Simulation summary

4H-SiC, arsenic dopant on a silicon site next to a vanadium dopant on a silicon site, 4H polytype, charge +1, spin 1/2, on the hexagonal site of Si and the quasi-cubic site of Si, about Cs symmetry, nucleus: Si with 4 C at 1.87 to 1.90 Å, 3.04 Å from the atom with the most spin; PBEsol on HSE06 geometries (remark: the isotropic part lacks core polarization); isotropic HFCC of ²⁹Si -51.1 MHz; ²⁹Si anisotropic hyperfine parameter b (with A∥ = a + 2b) -2.57 MHz
diamond cubic Si, substitutional selenium dopant next to interstitial oxygen, charge +1, spin 1/2, about Cs symmetry, nucleus: Si with 4 Si at 2.35 to 2.37 Å, 5.82 Å from the atom with the most spin, mean of 2 alike; DD-PBE0 on HSE06 geometries (remark: probably depends on the cell's size; the isotropic part lacks core polarization); isotropic HFCC of ²⁹Si -17.9 MHz; ²⁹Si anisotropic hyperfine parameter b (with A∥ = a + 2b) -0.52 MHz